Computed values

We ran HSE06 ΔSCF on r2SCAN geometries on the metal atom (of those within 4 Å) whose 1s level changes most at an O vacancy (charge +2) in amorphous InGaZnO4 of low density (4.75 g/cm³) (remark: not checked against measurements; a learned potential made the glass; without the cell's charged background, about 0.2 eV higher per unit of positive charge; some sites include a lasting rearrangement of the glass) and found that its average Ga 2p binding energy shift for 8 sites occupied by Ga, with respect to the Ga average in the defect-free film is 0.49 eV, its minimum Ga 2p core-level shift (CLS) across 8 Ga sites, referenced to the mean Ga binding energy in the defect-free film is -0.55 eV, its Ga 2p chemical shift with respect to the average Ga 2p binding energy in the defect-free film, highest of 8 sites where that atom is gallium is 1.19 eV, its average Zn 2p binding energy shift for 10 sites occupied by Zn, with respect to the Zn average in the defect-free film is 0.77 eV, its minimum Zn 2p core-level shift (CLS) across 10 Zn sites, referenced to the mean Zn binding energy in the defect-free film is -0.08 eV and its Zn 2p chemical shift with respect to the average Zn 2p binding energy in the defect-free film, highest of 10 sites where that atom is zinc is 1.71 eV.
We ran LAK ΔSCF on r2SCAN geometries on a Ga atom (neighbours O at 1.80, 1.86, 1.87 and 1.87 Å; nearest metal Ga at 2.99 Å; 2.43 Å from the defect) at interstitial H (charge +1; as a hydroxyl; nearest metals Ga at 2.4 Å, Ga at 2.4 Å, Ga at 2.7 Å, Ga at 2.7 Å and Ga at 2.7 Å) in glassy Ga$_2$O$_3$ (remark: not checked against measurements; a learned potential made the glass; without the cell's charged background, about 0.2 eV higher per unit of positive charge) and found that its Ga 2p BE shift vs. mean Ga BE of the defect-free film is 0.21 eV.